Task: estimate the Boltzmann equation in the hybrid HSE06 result for monoclinic Sc<sub>3</sub>MoN<sub>4</sub> [P2/c, no. 13] (remark: without scattering by spins).
Answer: ratio of κ<sub>L</sub> along the most conductive direction to that along the least conductive at 300 K (Boltzmann transport, HSE06) 1.61, κ<sub>L</sub> along the lowest-κ direction at 300 K (HSE06, BTE) 7.94 W m⁻¹ K⁻¹ and mean phonon thermal conductivity at 300 K from Boltzmann transport with the HSE06 hybrid functional 10.49 W m⁻¹ K⁻¹